Calculated properties

r2SCAN meta-GGA gives a (221)-oriented surface of cubic Co3Ni (Pm-3m, no. 221) a work function Φ of 4.64 eV.

DFT (PBEsol) predicts that the (110) surface of Ti8SnO (C2221) has a work function Φ of 3.82 eV.